First-principles data

crystal, space group, functional, volumetric mass density [g cm⁻³], E_compound − E_competing phases [meV per atom]
Lu2Mn7O10, Cmc21, r2SCAN+U, 6.81, 42